{"formula": "Sn3Si5Ge8", "sg": "P3m1", "case": "In substituting for Si (site 1 of 5), 1 in 15", "xc": "DFT-PBEsol", "substitution energy [eV]": 0.3}
{"formula": "intermetallic EuHg(110) surface", "sg": "Pm-3m", "case": "8.1 Å film", "xc": "DFT-PBEsol", "net magnetic moment [μB/atom]": 3.6}
{"formula": "strontium ruthenium iron germanide SrRuFeGe2", "sg": "I-4m2", "case": "neutral Sr vacancy (VSr), 25-atom cell, from the pure elements", "xc": "r2SCAN+rVV10", "remark": "doubtful: it includes the strain energy of another functional's geometry", "formation energy [eV]": 3.6}
{"formula": "Hf3Ti3Si4", "sg": "Amm2", "xc": "HSEsol", "calculated band gap [eV]": 0.0}
{"formula": "intermetallic Hf2NbAg(110) surface", "sg": "P4/mmm", "case": "7.1 Å film", "xc": "DFT-r2SCAN", "work function [eV]": 4.2}
{"formula": "CGeSi2", "sg": "C2", "xc": "MACE-MPA-0 (machine-learned potential)", "formation energy [eV/atom]": 0.2}
{"formula": "intermetallic Mo2Zn(10-10) surface", "sg": "P-3m1", "case": "19.1 Å film", "xc": "DFT-PBEsol", "surface energy [J/m2]": 3.2}
{"formula": "intermetallic Zr2ZnAl(010) surface", "sg": "Amm2", "case": "10.1 Å film", "xc": "DFT (LDA)", "remark": "doubtful: it includes the strain energy of another functional's geometry", "surface energy [J/m2]": 1.9}
{"formula": "LiCu2TaSe4", "sg": "P-42m", "xc": "DD-RSH-CAM", "calculated band gap [eV]": 3.0}
{"formula": "intermetallic La2Ni2Zn", "sg": "Immm", "xc": "HSE12", "density of states within about 0.4 eV of the Fermi level [states/eV per atom]": 0.494}
{"formula": "intermetallic Y2NiZn", "sg": "P4/mmm", "xc": "SevenNet-0 (machine-learned potential)", "shear modulus (Hill average) [GPa]": 18.74, "Young's modulus (Hill average) [GPa]": 51.24, "elastic constant C11 [GPa]": 107.5, "elastic constant C12 [GPa]": 60.40, "elastic constant C13 [GPa]": 44.73, "elastic constant C33 [GPa]": 78.61}
{"formula": "intermetallic WCo3", "case": "(100)-oriented slab, about 8 Å thick ({0001} on the underlying hexagonal axes), with Ir for the outermost Co", "xc": "DFT (LDA)", "remark": "doubtful", "work function [eV]": 5.2}